According to r2SCAN meta-GGA, Zn substituting for In (11-fold site) in Au7In6Sn2 (R3) (1 in 12) has a lattice parameter a of 7.855 angstrom, a unit-cell edge length c of 19.37 angstrom, a mean dopant-site bond length (CN = 11) of 3.072 angstrom and a relative change in volume per atom of -2.177 %.